First-principles data

compound	symmetry	case	theory	result
InGaAlP₃	Cm	under uniaxial strain of +1% in the [010] direction	PET-MAD-S 1.6 (machine-learned potential)	strain energy 0.701 meV/atom; σ_uniaxial (tensile > 0) 1.036 GPa
Fe₃Co₂Pd₅	C2/m	(100) plane strained biaxially by +1.6%, remaining dimensions unchanged	EAM (force field)	strain energy 8.656 meV/atom; average in-plane normal stress (+ tensile, − compressive) 6.313 GPa
LuAl₃O₆	R3	under uniaxial strain of +0.8% in the [11̄00] direction	PET-MAD-S 1.6+D3(BJ) (machine-learned potential)	strain energy 0.588 meV/atom; σ_uniaxial (tensile > 0) 2.469 GPa
Al₂AsSb	R3m	shear strain of +1.5% between the [11̄00] and [0001] directions	PBE+D3(BJ)	strain energy 0.556 meV/atom; shear stress τ 0.455 GPa
cubic AlAs	-	-0.75% biaxial strain parallel to (001)	PBE	strain energy 0.929 meV/atom; average in-plane normal stress (+ tensile, − compressive) -0.820 GPa
Lu2TaNbO8	Immm	+2.4% uniaxial strain along [001], other dimensions held	PET-OMAD-S (machine-learned potential)	strain energy 3.048 meV/atom; σ_uniaxial (tensile > 0) 3.232 GPa
MoSSe	P-3m1	+4.5% uniaxial strain along [0001]	LDA	strain energy 3.709 meV/atom; σ_uniaxial (tensile > 0) 1.484 GPa
RuNi	P4/mmm	under uniaxial strain of +1.5% in the [100] direction	PET-OMat-S (machine-learned potential)	strain energy 1.776 meV/atom; σ_uniaxial (tensile > 0) 3.001 GPa
Ge3Si	R-3m	+3% biaxial strain in the (0001) plane, other dimensions held	SevenNet-0 (machine-learned potential)	strain energy 15.11 meV/atom; average in-plane normal stress (+ tensile, − compressive) 3.294 GPa
NaNCO	R3m	under uniaxial strain of +2.4% in the [0001] direction	PET-OMat-S (machine-learned potential)	strain energy 1.983 meV/atom; σ_uniaxial (tensile > 0) 1.804 GPa
MgSiO3	Cm	-1.5% biaxial strain in the (100) plane	PBEsol	strain energy 1.719 meV/atom; average in-plane normal stress (+ tensile, − compressive) -2.186 GPa
InGaAl2N4	P3m1	-1% biaxial strain in the (11-20) plane	SevenNet-0 (machine-learned potential)	strain energy 2.510 meV/atom; average in-plane normal stress (+ tensile, − compressive) -3.288 GPa